DFT results

Within transition-state theory on r2SCAN+rVV10 (no better than guessing on published processes), the initial uptake of bis(ethylbenzene)molybdenum after the inhibitor pyridine (100 Pa; a layer with a one-molecule gap in each cell wherever it stays) on clean Mo(110) vs. amorphous SiO2 with 4.1 OH/nm² (gas-phase precursor at a pressure of 10 Pa) (remark: this method missed its lab check on sticking probabilities; first steps on ideal surfaces, not a film's selectivity; one patch of a glass that a learned potential made; the limits are for a further step that takes 1 s or no time; the slab has a lower form; this approach missed its lab check on selectivity; uptake on Mo(110) is rough; uptake on SiO2 is rough) is found to have a lower bound on log10 of the ratio of uptake rates, Mo(110) to SiO2, at 150 °C of -11.2, a lower bound on log10 of the ratio of uptake rates, Mo(110) to SiO2, at 250 °C of -9.1, a lower bound on log10 of the ratio of uptake rates, Mo(110) to SiO2, at 350 °C of -7.7, a maximum log10 ratio of uptake rates, Mo(110) over SiO2, at 150 °C (upper bound) of -9.7, a maximum log10 ratio of uptake rates, Mo(110) over SiO2, at 250 °C (upper bound) of -5.3 and a maximum log10 ratio of uptake rates, Mo(110) over SiO2, at 350 °C (upper bound) of -2.2.